DFT results

O⁻ production by DEA to gas-phase ReO2 with ReO as the neutral fragment; CCSD(T)//ωB97X-D3(BJ) (remark: not checked against measurements; a ground state's spin is unsure; lacks the spin-orbit correction); minimum energy thermochemically required for the reaction at 0 K 5.41 eV
the gas-phase dissociative ionization e⁻ + AlBrI → AlI + Br⁺ + 2 e⁻; r2SCAN-D4//ωB97X-D3(BJ) (remark: not checked against measurements); minimum energy thermochemically required for the reaction at 0 K 14.58 eV
gas-phase dissociative electron attachment e⁻ + Sn(allyl)Cl3 → SnCl3⁻ + allyl; r2SCAN-D4//ωB97X-D3(BJ) (remark: not checked against measurements); minimum energy thermochemically required for the reaction at 0 K -2.09 eV
gas-phase dissociative electron attachment e⁻ + Ta(NtBu) → Ta⁻ + NtBu; B2GP-PLYP-D3(BJ)//ωB97X-D3(BJ) (remark: not checked against measurements; an atom's spin-orbit lowering may be too small); minimum energy thermochemically required for the reaction at 0 K 6.25 eV
the gas-phase ion-pair formation e⁻ + GaMe(NMe2) → GaMe⁺ + NMe2⁻ + e⁻; B2GP-PLYP-D3(BJ)//ωB97X-D3(BJ) (remark: not checked against measurements); minimum energy thermochemically required for the reaction at 0 K 8.93 eV
the gas-phase ion-pair formation e⁻ + SnF4(SMe2) → SnF4⁻ + Me2S⁺ + e⁻; r2SCAN-D4//ωB97X-D3(BJ) (remark: not checked against measurements); minimum energy thermochemically required for the reaction at 0 K 6.93 eV
electron-impact cracking of NCl2 gas to NCl⁺ + Cl + 2e⁻; PBE0-D3(BJ)//ωB97X-D3(BJ) (remark: not checked against measurements); minimum energy thermochemically required for the reaction at 0 K 13.00 eV
electron-induced dipolar dissociation of gaseous CH2F2 into F⁻ and CH2F⁺; ωB97M-V//ωB97X-D3(BJ) (remark: not checked against measurements); minimum energy thermochemically required for the reaction at 0 K 10.71 eV